Simulation summary

With HSE06+BSE, we obtain for tetragonal SiS2 (I-42d) an electron–hole binding energy of the lowest direct excitonic state of 0.352 eV, a lowest bright exciton energy of 4.031 eV and an index of refraction at 589 nm (excitons included) of 2.429.